Computed values

| Formula | Case | Functional | Remark | Shortest interfacial I–Si bond, adsorbate I to surface Si [Å] |
|---|---|---|---|---|
| I adatom on Si-terminated tetragonal WSi2(112) at an I precoverage of 5.6 nm⁻² | slab area 1.24 × 10⁻¹⁴ cm² per cell | rev-vdW-DF2 | the surface itself rearranges; the layer rearranges into a higher form than its reference, and a lower one may exist; the layer has a lower arrangement that the search missed; may include a further rebuilding of the surface | 2.50 |